Computed values

orthorhombic SnAuYb (Imm2)
functional: DFT (r2SCAN)
elastic constant (C44): 37.3 GPa
elastic constant (C55): 37.7 GPa
elastic constant (C66): 37.6 GPa

orthorhombic bromine (Br) (Cmce)
functional: r2SCAN+rVV10
field gradient Vzz (Br): 95.2 ×10²¹ V/m²
field gradient's asymmetry (Br): 0.22
quadrupole coupling size (Br): 711 MHz
highest NQR line (Br): 358 MHz